Task: estimate the HSE06 result for an interstitial H atom adjacent to In substituting for Sn in rutile SnO₂ (charge +1, spin 1/2, about C1 symmetry, nucleus: Sn with 6 O at 2.01 to 2.18 Å, 2.18 Å from the atom with the most spin) (remark: the isotropic part lacks core polarization).
Answer: isotropic ¹¹⁹Sn hyperfine coupling constant A_iso 107 MHz and axial component b of the tin-119 hyperfine tensor (A∥ = A_iso + 2b) 5.60 MHz